otherwise clean Si(001)-(2×1) with one subsurface C atom directly below the reaction site, reaction SiH2Cl* → SiH2* + Cl* (decomposition of an adsorbed fragment; the group's Cl moves to a surface Si atom that is two bonds from its site, and its Si atom bonds to a surface Si atom that is two bonds from its site) at the two atoms of one dimer (Si-SiH2Cl and Si-Cl), 2.36 nm² surface cell by r²SCAN+rVV10 (remark: a state with two lone dangling bonds may have a lower, spin-polarized form; other bonds change too) -> zero-point correction to the reaction energy -0.02 eV
amorphous SiOCN with 11% H (modelled as Si40O40N18C10H14), one NO molecule, at one cell's lowest site, centred 2.84 Å from the nearest atom of the undisturbed glass, closest contact O to H 2.57 Å, at rest by r²SCAN+rVV10 (remark: the glass is a bond-switching model; the search can miss sites where the gas takes an electron or reacts) -> Bader charge of the molecule -0.02 e, share of the free molecule's spin that stays on it 0.99, bond length in the molecule 1.165 Å, largest displacement of an atom of the glass 0.05 Å, strain energy of the glass 0.00 eV
amorphous HfO2 with 6.7 F per nm², reaction Hf* + 4 F* + 3 C2H6(g) → Hf vacancy + HfF(C2H5)3(g) + 3 HF(g) at a top Hf atom (originally bonded to 5 F and 1 O), 1.19 nm² cell by rev-vdW-DF2//r²SCAN+rVV10 (remark: r2SCAN+rVV10 missed its lab check on which materials etch; one patch of a glass that a learned potential made; the surface is metastable, as it has a lower form) -> overall reaction energy per atom removed 10.69 eV
free-standing (110) slab of tetragonal (P42/nmc) Hf<sub>0.5</sub>Zr<sub>0.5</sub>O<sub>2</sub> with 4 cation layers, alternating Hf/Zr planes, 2 F substituting for each of 2 O per 26 Å² per side, indexed to a 3.6 × 3.6 × 5.2 Å cell by LDA on r²SCAN+rVV10 geometries (remark: not checked against measurements; the film left that phase as it relaxed, and what it became depends on the search; the bare film was held to its symmetry) -> energy change from the bare film (per O replaced by 2 F, taking up HF and giving off H2O, negative if favorable) -3.300 eV
Ta [Im-3m], La on Ta's site at the coherent twin boundary on (112), after sliding sideways from the ideal structure by r2SCAN meta-GGA -> Bader charge of La (on the site nearest the fault plane) 0.20 e, distance from La to its nearest atom (on the site nearest the fault plane) 2.849 Å, Bader charge of La (far from the fault) 0.13 e, distance from La to its nearest atom (far from the fault) 2.938 Å, relaxation volume (far from the fault) 7.9 Å³
bare Co(0001) surface, F atom (in F4S; bonded to S, and to Co of the surface) of reacted SF6 (split into F4S (on Co) and 2 × F (on Co)), surface coverage 1.19 nm⁻² by r²SCAN on r²SCAN+rVV10 geometries (remark: other products may be lower) -> Bader charge of F (ground state) -0.65 e, Bader charge of F (with the core hole, counting its charge) -0.02 e, adsorbate's gain of Bader electrons with the core hole (which overstates the charge transfer) 0.50
InGaZnO<sub>4</sub> (amorphous, low density, 4.75 g/cm³), O atom (bonded to 1 In and 3 Zn; 3.09 Å from the defect) at interstitial H (charge -1; as H on metal; nearest metals In at 1.9 Å, In at 1.9 Å, Ga at 3.2 Å, Ga at 3.2 Å and Zn at 3.3 Å) by r2SCAN meta-GGA (remark: such values missed their lab check; a learned potential made the glass; usually not the lowest form at this charge; includes a lasting rearrangement of the glass) -> quadrupole coupling C_Q of ¹⁷O 2.87 MHz, field-gradient asymmetry η 0.39
RuAl [Pm-3m], in tension along [110], other stresses relaxed by r2SCAN meta-GGA (remark: run without spin, though a magnetic state lies lower at the highest stress) -> transverse strain (along [001], at 15% tensile strain) -3.2 %
SnSc<sub>3</sub>C [Pm-3m], r2SCAN-optimized geometry by r²SCAN + Boltzmann transport with a constant relaxation time (remark: this method missed its lab check on Hall coefficients for a constant mean free path) -> ordinary weak-field Hall coefficient at 295 K (negative if electron-like) -4.13 ×10⁻¹⁰ m³/C
pre-reaction complex of the gas-phase protolysis MoCl<sub>4</sub> + N<sub>2</sub>H<sub>4</sub> → Mo(NH<sub>2</sub>NH)Cl<sub>3</sub> + HCl, triplet state by PW6B95-D3(BJ)//ωB97X-D3(BJ) (remark: not checked against measurements) -> enthalpy at 298 K relative to the separated reactants -110.6 kJ/mol
hafnium atom replacing molybdenum in a free-standing 2H-MoS<sub>2</sub> monolayer by r²SCAN+rVV10 -> most stable charge with Fermi level in mid gap -1 e
V_O near the SiO<sub>2</sub>/4H-SiC(11-20) interface, within a-SiO<sub>2</sub>, 3.1 Å beyond interface 1, first shell of 2 Si by TASK (remark: one site in one model; shallow levels aren't counted) -> stable charge across the gap of 4H-SiC 0.00 e
gas-phase reaction SnCl4(SMe2) → SnCl4 + Me2S by a collision-limit estimate on ωB97M-V//PBE0-D3(BJ) (remark: not checked against measurements; at the collision or kT/h limit) -> log10 of an upper bound on the high-pressure rate constant in s⁻¹ (300 °C) 13.1
OSG network (SiCOH) of composition Si<sub>22</sub>C<sub>22</sub>O<sub>33</sub>H<sub>66</sub> with as many CH3 groups as silicon atoms, reaction Si-CH3 + H2 → Si-H + CH4 of one molecule with one Si-CH3 bond, one bond selected for low E<sub>TS</sub>, r = 1.86 Å, θ(Si–C–X) = 110°/111°/112°, nearest neighbors of attacked Si: 2 O and 2 C, of leaving C: 3 H and 1 Si by r²SCAN+rVV10 (remark: the glass is a bond-switching model; other bonds change too) -> zero-point correction to the transition-state energy (relative to the free gas and the empty glass) 0.13 eV
gaseous MoO2Cl2, partial pressure 10 Pa in 100 Pa of N<sub>2</sub> by PBE0-D3(BJ) (remark: not checked against measurements) -> log10 of the equilibrium fraction of formula units that are monomers (100 °C) 0.0, log10 of the equilibrium fraction of formula units that are monomers (200 °C) 0.0, log10 of the equilibrium fraction of formula units that are monomers (300 °C) 0.0, log10 of the equilibrium fraction of formula units that are monomers (400 °C) 0.0
amorphous Ga<sub>2</sub>O<sub>3</sub>, O atom (bonded to 3 Ga; 4.00 Å from the defect) at an O vacancy holding one H (charge -1; as H on metal; the missing O was bonded to 3 Ga; nearest metals Ga at 1.6 Å, Ga at 1.9 Å, Ga at 2.4 Å, Ga at 3.2 Å and Ga at 3.5 Å) by HSE06 on r²SCAN geometries (remark: such values missed their lab check; a learned potential made the glass; metals trap two of the electrons, and in HSE06 such forms are almost never as stable as charge +1) -> quadrupole coupling C_Q of ¹⁷O 5.14 MHz